DFT results

## SrPbAl4O2(BO3)4 (P-1, #2)
r2SCAN results
energy above the convex hull of competing phases: 81 meV/atom

## TiTa6WP8 (0 0 1) (Cmm2, #35)
RPBE results
energy of nitrogen adsorption with the revised Perdew–Burke–Ernzerhof (RPBE) functional: -1.12 eV